Calculated properties

crystal & symmetry & system & functional & remark & result \\
\hline
B diffusion along the coincident-site Mo(110)/Si3N4(0001) heterointerface (β-Si3N4) & - & 15:2 heterointerface supercell, azimuthal angle 19.5°, misfit strain of 3.6% and 1.5% accommodated in Si3N4 & PBEsol & the same calculation in r2SCAN missed its lab check; an idealized interface; some host atoms leave their sites in the lowest form & ΔE_seg (reference: most stable solute site in bulk Mo, negative = segregation favored) -2.21 eV \\
monoclinic hafnia & P2_1/c & Mg incorporated on the Hf sublattice complexed with a vacancy on the O sublattice, oxygen site having 3 hafnium neighbours, mean distance 2.08 Å, excess of spin-up over spin-down worth 1 μB at charge +1 and 0 μB at charge 0 & DD-r2SCAN & one charge is never the lowest (negative U) & ΔQ in the one-dimensional configuration coordinate diagram (+1/0) 3.36 amu^½ Å; peak atomic displacement for the +1/0 charge-state pair 0.25 Å \\
ligand-exchange pathway from Zr(C2H5)Cl3 + Zn(C2H5)2 to Zr(C2H5)2Cl2 + Zn(C2H5)Cl in the gas phase & - & - & PBE0-D3(BJ) on a saddle from the learned potential OrbMol-v2 & not checked against measurements; DFT didn't confirm this saddle & singlet TS electronic energy with respect to the isolated reactants -20.2 kJ/mol \\
gas-phase dissociative electron attachment e⁻ + GaF3(NHMe2) → GaF2(NHMe2) + F⁻ & - & - & CCSD(T)//ωB97X-D3(BJ) & not checked against measurements & minimum energy thermochemically required for the reaction at 0 K 2.48 eV \\
amorphous oxide with a metal composition of In:Ga:Zn = 5:1:6 & - & O atom (bonded to 2 In and 1 Zn; to 2 In and 2 Zn without the defect; 2.78 Å from the defect) at interstitial H (charge -1; as a hydroxyl; nearest metals Ga at 2.4 Å, In at 2.5 Å, Ga at 2.5 Å, Zn at 2.6 Å and Zn at 2.6 Å) & HSE06 on r2SCAN geometries & such values missed their lab check; a learned potential made the glass; it may ionize in a larger cell; metals trap two of the electrons, and in HSE06 such forms are almost never as stable as charge +1; includes a lasting rearrangement of the glass & ¹⁷O QCC (C_Q) 5.10 MHz \\
amorphous Hf41Si11N48 with one Hf atom replaced by Si & - & unweighted average over sites & r2SCAN & not checked against measurements; a learned potential made the glass & formation energy of the substitutional atom, bulk Si and Hf references 2.76 eV \\
α-aluminum oxide & - & Rh in an interstitial position, charge +2, spin 1/2, about Ci symmetry, nucleus: Al with 6 O at 1.81 to 2.08 Å, 2.86 Å from the atom with the most spin, mean of 2 alike & HSE06 & the isotropic part lacks core polarization & a_iso(²⁷Al) -1.69 MHz; b(²⁷Al) = (A_∥ − A_iso)/2 0.62 MHz \\
dimerized Si(100) slab (2×1 reconstruction, one terminal H per dimer atom) & - & band of the antisymmetric C-H stretch of CH2 bonded to two C (mixed with the antisymmetric C-H stretch of CH2 bonded to C and Si; one mode per cell) at the reacting site after the step Si-H* + Si(nPr)(OMe)3 → Si-Si(nPr)(OMe)2* + MeOH, A_cell = 1.2 nm² & rev-vdW-DF2 & not checked against measurements; the product may have lower forms & IR intensity per cell with the field normal to the surface 1.6 km/mol \\
O adatom on bare TaC(100) & - & - & RPBE & not checked against measurements & E_b of the adatom relative to the free atom (negative = bound) -5.930 eV \\
Al2O3 on Al0.25Ga0.75N(0001) & - & Ga atom (bonded to 1 H at 1.66 Å, 3 N at 1.97 to 2.04 Å and 1 O at 2.01 Å; bonded to the added H; 0.8 Å into the Al0.25Ga0.75N from the interface at the Ga face (0001) of Al0.25Ga0.75N) at interstitial H (charge -1; 0.3 Å into the amorphous Al2O3 from the interface at the Ga face (0001) of Al0.25Ga0.75N) in a stack & PBEsol ΔSCF on HSE06 geometries & atoms' shifts narrowly missed their lab check; one small model of the interface; the glass has partly ordered & ΔE_B(Ga 2p) with respect to the mean E_B inside the Al0.25Ga0.75N without the defect -0.39 eV; Ga 2p ΔBE (initial-state part, ref. mean BE inside Al0.25Ga0.75N without the defect) -0.58 eV; screening contribution to the Ga 2p core-level shift, referenced to the average inside the Al0.25Ga0.75N without the defect 0.19 eV \\
pristine Pt(111) surface & - & reaction SiCl4 → SiCl3* + Cl* (dissociative adsorption), lateral cell area of 1.07 nm² & r2SCAN+rVV10 & its electronic state is in doubt & TS bond length of the Si–Cl bond that is cleaved 2.37 Å; lower limit of the transition-state imaginary frequency 36 1/cm \\
reaction Ru(dmbd)(CO)3* → Ru(CO)3* + dmbd* on Al-terminated RuAl(100) precovered with 4.3 C2H5 per nm² & - & 1.61 nm² cell, dmbd: 2,3-dimethylbutadiene & RPBE//rev-vdW-DF2 & a lower path may have been missed; DFT didn't follow the whole path & transition-state energy referenced to the vapour-phase reactant 3.18 eV \\
the intermediate in the aqueous cleavage of the Si-Si bond of SiH2(SiH3)-SiH3 (a cluster model of silicon) by HF2⁻ & - & 1 further explicit water, etchant at 1 mol/L, associative path; at this point: adduct & ωB97M-V/SMD//B3LYP-D4 & - & Si-Si Wiberg bond order (bond to the leaving group) 0.98; IAO charge on the central Si atom 0.37 e; IAO partial charge of the leaving silicon atom 0.36 e; Wiberg index of the Si–F bond just formed 0.22 \\
SiO2/4H-SiC(1-100) & - & O atom (bonded to 2 Si at 1.60 to 1.61 Å with an angle of 148°; 4.8 Å from the defect's centre; 2.5 Å into the amorphous SiO2 from the interface) at an O vacancy (charge 0; 5.4 Å into the amorphous SiO2 from the interface) in a stack & HSE06 ΔSCF & atoms' shifts narrowly missed their lab check; one small model of the interface & O 1s core-level shift relative to the same atom in the defect-free structure -0.06 eV \\
beta-gallium(III) oxide & C2/m & Zn incorporated on the Ga sublattice complexed with interstitial Ga, charge +2, on the Ga site with 4 O at 1.84 to 1.87 Å, atom: Zn with 4 O at 1.85 to 2.00 Å and 1 Ga at 2.45 Å, part of the defect & PBEsol ΔSCF on r2SCAN geometries & such values missed their lab check, which had only other elements & Zn 2p binding energy minus that of zinc substituting for gallium in charge state -1 2.30 eV \\
gaseous GeFBr & - & name: bromofluorogermylene & binary-encounter-Bethe (BEB) theory on G0W0 levels//ωB97X-D3(BJ) & not checked against measurements & total EI cross section (100 eV) 8.23 Å²; total EI cross section (200 eV) 6.43 Å²; total EI cross section (500 eV) 3.75 Å²; total EI cross section (1000 eV) 2.27 Å² \\
amorphous In-Ga-Zn oxide (In:Ga:Zn = 1:1:2) & - & O atom (bonded to 1 In, 1 Ga and 1 Zn; 3.06 Å from the defect) at interstitial H (charge -1; as H on metal; nearest metals Zn at 1.7 Å, In at 2.0 Å, In at 2.8 Å, Zn at 3.1 Å and Ga at 3.4 Å) & HSE06 on r2SCAN geometries & such values missed their lab check; a learned potential made the glass; usually not the lowest form at this charge & ¹⁷O QCC (C_Q) 4.06 MHz \\
surface step CH2NH2* → CH2* + NH2* on aluminum/copper-terminated η2-CuAl(001), cell axes b < c < a & - & - & optB88-vdW//rev-vdW-DF2 & the same calculation in rev-vdW-DF2 missed its lab check & forward barrier E_a,fwd, referenced to the adsorbed reactant 1.51 eV \\
2H-MoS2 (P63/mmc) with 6.25% of the S atoms replaced by F (2.3×10²¹ cm⁻³) & - & 3D bulk layered phase, charge-neutral ordered dopants, undoped r2SCAN+rVV10 cell, dopant site with only a mirror plane (m), no spin-orbit & HSE06 on r2SCAN+rVV10 geometries & not checked against measurements; another form is close in energy, and other methods may prefer it & separation of the K conduction valley above the conduction band edge in the pristine host 0.003 eV; variation with doping of E_c,K − E_CBM -0.046 eV \\
gaseous WO(OMe)2 & - & name: dimethoxooxotungsten & binary-encounter-Bethe (BEB) theory on G0W0 levels//ωB97X-D3(BJ) & not checked against measurements & total EI cross section (8 eV) 0.228 Å²; total EI cross section (10 eV) 0.801 Å²; total EI cross section (12 eV) 1.37 Å²; total EI cross section (15 eV) 3.09 Å²; total EI cross section (20 eV) 6.38 Å²; total EI cross section (30 eV) 11.2 Å² \\
amorphous oxide with a metal composition of In:Ga:Zn = 2:1:2 & - & Zn atom (bonded to 4 O; 3.35 Å from the defect) at interstitial H (charge +1; as a hydroxyl; nearest metals In at 2.5 Å, In at 2.5 Å, In at 2.7 Å, Zn at 3.0 Å and In at 3.3 Å) & r2SCAN & such values missed their lab check; a learned potential made the glass & ⁶⁷Zn NQCC (C_Q) 17.8 MHz; EFG tensor asymmetry 0.75 \\
perovskite PbTiO3 & - & (110) film at -2% biaxial strain, space group Pm, pseudocubic axes a ≤ b, single domain at 0 K and fixed strain & PBEsol & the same calculation in r2SCAN+rVV10 missed its lab check; the cell is polar, so this may be a frozen ferroelectric's response; r2SCAN+rVV10 missed a lab check of how strain shifts anatase's soft mode & electric-field-induced polarisation at 1 MV/cm along the softer of the two film-normal directions 7.37 μC cm⁻²; dielectric energy storage density under 1 MV/cm perpendicular to the film for the softer field sign 3.92 J/cm³ \\
titanium monosilicide & Pnma & Br bound to the Ti vacancy, Br surrounded by 4 Si and 4 Ti, with matrix Si pushed off the lattice sites & r2SCAN & - & shortest Br-Si interatomic distance 2.42 Å; shortest Br-Ti interatomic distance 2.58 Å; off-center displacement of Br from the vacancy at the nearest ideal Si site 1.20 Å; separation between the bromine atom and the closest vacant titanium lattice site 1.4 Å \\
single Mo adatom on the Al_0.75Pd_0.25 top layer of Al(111) & - & - & RPBE & the same calculation in r2SCAN+rVV10 missed its lab check on metal adatoms; the adatom is partly embedded, or the surface buckles under it; functionals disagree on its spin; the added element's arrangement is assumed & E_b of the adatom relative to the free atom (negative = bound) -3.244 eV \\